Computed values

At the r2SCAN+rVV10 level, a neutral Sb atom on Si's site in clean Si(001)-(2×1) surface, εxx = εyy = +1.5% (2.44 nm² supercell) shows a bond-averaged d(Sb–host) for Sb in the surface atomic layer of 2.63 Å, an average Sb–host bond length for Sb in the second atomic layer of 2.61 Å, a mean length of the Sb atom's bonds to the host (in the third atomic layer (between the dimer rows)) of 2.61 Å, a mean length of the Sb atom's bonds to the host (in the third atomic layer (under a dimer row)) of 2.79 Å, a mean length of the Sb atom's bonds to the host (in the fourth atomic layer (between the dimer rows)) of 2.60 Å and a mean length of the Sb atom's bonds to the host (in the fourth atomic layer (under a dimer row)) of 2.58 Å.